First-principles data

## ZrPt2Zn2 [P21/m]
r2SCAN meta-GGA results
electrons per atom (filled shells, Zr 4d): 3.3
band centre from the Fermi level (filled shells, Zr 4d): -3.00 eV
electrons per atom (filled shells, Pt 5d): 9.1
band centre from the Fermi level (filled shells, Pt 5d): -3.71 eV
electrons per atom (filled shells, Zn 3d): 10
band centre from the Fermi level (filled shells, Zn 3d): -7.63 eV

## MgTiCo₄ [#216]
r2SCAN meta-GGA results
electrons per atom (filled shells, Ti 3d): 3.0
band centre from the Fermi level (filled shells, Ti 3d): -2.15 eV
electrons per atom (filled shells, Co 3d): 7.8
band centre from the Fermi level (filled shells, Co 3d): -2.80 eV

## Fe₄Pd₁₅Bi [#123]
r2SCAN meta-GGA results
electrons per atom (filled shells, Fe 3d): 6.3
band centre from the Fermi level (filled shells, Fe 3d): -4.21 eV
electrons per atom (filled shells, Pd 4d): 9.3
band centre from the Fermi level (filled shells, Pd 4d): -2.95 eV
electrons per atom (filled shells, Bi 6s): 1.7
band centre from the Fermi level (filled shells, Bi 6s): -11.36 eV

## ZrRhPtIn [#119]
r2SCAN meta-GGA results
electrons per atom (filled shells, In 5s): 1.1
band centre from the Fermi level (filled shells, In 5s): -6.94 eV
electrons per atom (filled shells, In 5p): 2.3
band centre from the Fermi level (filled shells, In 5p): -3.74 eV

## YNiCu₄ [#187]
r2SCAN meta-GGA results
electrons per atom (filled shells, Y 4d): 2.3
band centre from the Fermi level (filled shells, Y 4d): -2.82 eV
electrons per atom (filled shells, Ni 3d): 8.9
band centre from the Fermi level (filled shells, Ni 3d): -1.66 eV
electrons per atom (filled shells, Cu 3d): 9.7
band centre from the Fermi level (filled shells, Cu 3d): -3.26 eV

## AgAl₄Se₇ [#31]
r2SCAN+rVV10 results
electrons per atom (filled shells, Ag 4d): 9.8
band centre from the valence band top (filled shells, Ag 4d): -3.00 eV
electrons per atom (filled shells, Al 3p): 1.7
electrons per atom (filled shells, Se 4p): 4.6
band centre from the valence band top (filled shells, Se 4p): -2.35 eV

## Ba₂Au₄InGa₃ [#115]
r2SCAN meta-GGA results
electrons per atom (filled shells, Ba 5p): 6.0
band centre from the Fermi level (filled shells, Ba 5p): -13.62 eV
electrons per atom (filled shells, Au 5d): 9.6
band centre from the Fermi level (filled shells, Au 5d): -4.85 eV
electrons per atom (filled shells, In 5s): 1.4
band centre from the Fermi level (filled shells, In 5s): -5.37 eV

## Rh₄Pt [#71]
r2SCAN meta-GGA results
electrons per atom (filled shells, Rh 4d): 8.1
band centre from the Fermi level (filled shells, Rh 4d): -3.06 eV
electrons per atom (filled shells, Pt 5d): 8.8
band centre from the Fermi level (filled shells, Pt 5d): -3.98 eV